* hexagonal RhCo in P-6m2: vdW-DF calculated band-gap energy 0.00 eV
* tetragonal Fe2Au3Ni3 in P-4m2: SCAN calculated band-gap energy 0.00 eV